r2SCAN predicts that Mg2 Mn1 N4 Ru1 (P4/mmm) has a computed E_gap of 0.00 eV.
r2SCAN+rVV10 predicts that P5 Si1 Ti2 V1 (Pmmn) has a calculated density of 4.42 g/cm3, a decomposition energy ΔE_d (compound minus competing phases) of 89 meV/atom, a cohesive energy E_c of 4.92 eV/atom and a density of states at the Fermi level of 0.30 per eV per atom.
r2SCAN gives the (010) surface of Li2La2Ge3 (Cmcm) a specific surface energy of 1.03 J m-2.
r2SCAN, harmonic predicts that LiAl(SeO4)2 (C2) has a lowest optical phonon frequency ω_opt(Γ) in r2SCAN (< 0 if imaginary) of 68 1/cm, a r2SCAN wavenumber of the highest optical mode at Γ excluding the non-analytical term of 980 1/cm, a minimum r2SCAN phonon frequency at cell-doubling zone-boundary points (negative if imaginary) of 31 1/cm, a frequency of the most unstable phonon mode from r2SCAN (negative, or 0 if all modes are stable) of 0 1/cm, a r²SCAN maximum phonon frequency ω_max of 1010 1/cm and a centre of gravity of the r²SCAN vibrational density of states of 438 1/cm.